[HSE06//r2SCAN+rVV10] La2O3(0001) (hexagonal), starting from the bare surface, with 3.3 O per square nanometre exchanged for 2 Br apiece, 1.20 nm² surface cell (remark: a rebuilt layer, which a real surface needn't reach): highest occupied energy level in the top half of the slab with respect to vacuum = -8.23 eV, LUMO energy of the top half of the slab with respect to the vacuum level = -3.38 eV
[r²SCAN] C dangling bond (backed by three Si) with added OH near the interface of Al2O3 on 4H-SiC(0001), 4H-SiC(000-1) C-face/Al2O3, interface no. 2, 1.1 Å on the semiconductor side (remark: one site in one model; the passivant also bonds to other atoms; its depth differs with its charge; this method missed its lab check): O–H interatomic distance, q = 0 = 0.989 Å, harmonic O-H stretch frequency at charge 0 = 3139 cm-1, fundamental O-H stretch frequency (anharmonic), charge state 0 = 2771 cm-1, harmonic O-D bond-stretching wavenumber, charge state q = 0 = 2285 cm-1, O-D local vibrational mode (LVM) frequency with anharmonic correction, charge state 0 = 2094 cm-1
[RPBE//r2SCAN+rVV10] clean (2×2)-reconstructed InN(0001) with indium adatoms, reaction H2(g) → H* + H* (dissociative adsorption; H goes to the In adatom and H to the In rest atom) at an adatom and the nearest rest atom (bare In and bare In), 1.30 nm² surface cell (remark: r2SCAN+rVV10 missed its lab check on barriers; its electronic state is in doubt; the path was followed in a higher electronic state): energy barrier of the reverse step = 1.08 eV
[HSE06] wurtzite aluminium nitride (space group #186), vacancy–Li defect pair (V_N–Li_Al), charge -2, spin 1/2, about Cs symmetry, nucleus: N with 4 Al at 1.86 to 1.94 Å, 4.79 Å from the atom with the most spin, mean of 2 alike: principal component of A(¹⁴N) with the smallest absolute value = 22.8 MHz, ¹⁴N HFC principal value Aii (second largest in magnitude) = 23.0 MHz, ¹⁴N hyperfine A-tensor eigenvalue with the largest absolute value = 28.7 MHz, part of the ¹⁴N hyperfine constant a_iso due to core-electron spin polarization = -1.36 MHz
[DD-PBE0] fluorine incorporated in place of oxygen in an amorphous In-Ga-O network (In-to-Ga ratio of 2 to 1), in place of an O atom that was bonded to two Ga (1.87, 1.89 Å) and two In (2.41, 2.47 Å) (remark: a learned potential made the glass; not checked against measurements; one site in one model; one of its charges may have a lower form; includes a lasting rearrangement of the glass): (+/-) level's depth below the conduction band minimum = -0.20 eV
[r2SCAN+rVV10] Re5 adsorbed on single-layer 1T-PtSe2, lowest in energy among the heaped or upright isomers: shortest Re-Re distance in the cluster = 2.21 Å, shortest distance to a surface Se atom = 2.43 Å, net Bader charge of the cluster = 1.25 e, μ_spin(cluster), Hirshfeld = 0.0 Bohr magnetons, cluster–support adhesion energy, E_adh (gas-phase cluster fixed in the adsorbed geometry as reference, positive for binding) = 6.76 eV
[rev-vdW-DF2//r2SCAN+rVV10] initially bare Au(111), after adsorbing 20.6 Cl per nm², removal of one surface atom as AuCl(g), 0.87 nm² cell (remark: not checked against measurements; a lower structure may exist; a rebuilt layer, which a real surface needn't reach; an upper bound): E_rem, lowest value among the sites found, any ligands sourced from the surface = 3.08 eV
[PBEsol] β-Si3N4(0001) surface terminated with 6.0 NH2 and 6.0 NH per nm², band of the Hf-N stretch of NH2 bonded to Hf (the higher in wavenumber of 2 such; one mode per cell) at the reacting site after the step N-HfCl2(NH2)* + NH3 → N-HfCl(NH2)2* + HCl (earlier: HfCl4 binds at N-H and loses Cl as HCl, then NH3 replaces the grafted group's Cl with NH2, releasing HCl), cell area 1.5 nm² (remark: not checked against measurements; the product may have lower forms; less sure, as it couples to atoms that were held; rough, from few k-points): IR band intensity per simulation cell (sum over both field directions parallel to the surface) = 330 km/mol
[RPBE//rev-vdW-DF2] dissociation of TaF5* into TaF4* and F* on the Si-terminated TaSi2(10-12) surface precovered with 15.7 Si atoms/nm², surface cell area 1.53 nm² (remark: the surface itself rearranges; the layer rearranges into a lower form than its reference; the layer has a lower arrangement that the search missed; the layer is metastable): activation energy of the reverse reaction from the separately adsorbed products = 0.27 eV
[PBE0-D3(BJ) on r2SCAN+rVV10 geometries] Si4O5N2 in non-crystalline form, reaction Si-N + H2 → Si-H + H-N of one molecule with one Si-N bond, 3 typical bonds, averaged (remark: barely checked against measurements; a learned potential made the glass; probably about 0.2 eV too low, to judge by coupled cluster on molecules; at some sites the attacked bond doesn't fully break; at some sites a higher saddle may lie on the way): energy of the activated complex relative to the free gas and the bare glass = 2.55 eV, barrier height from the molecule's lowest-energy configuration adjacent to the bond = 2.63 eV
[rev-vdW-DF2 on r2SCAN+rVV10 geometries] borosilicate glass with four B to 15 Si (modelled as Si30B8O72), reaction Si-O + HCl → Si-Cl + H-O of one molecule with one Si-O bond, at one 1.62 Å bond picked as typical, with the attacked Si bonded to 4 O, and the leaving O to 2 Si at an angle of 151° to the bond (remark: the same calculation in r2SCAN+rVV10 missed its lab check on reaction energies; the glass is a bond-switching model): energy change on reaction, starting from the free gas and the gas-free glass (negative when favoured) = 1.12 eV
[r²SCAN] TiTaN2 (space group #141), diffusion of interstitial Fe, ordered alloy (remark: not checked against measurements): migration barrier Em (∥ [010]) = 0.71 eV, 3D migration barrier = 0.79 eV, dissolution energy of Fe at the rate-limiting saddle point (reference: bulk iron) = 6.59 eV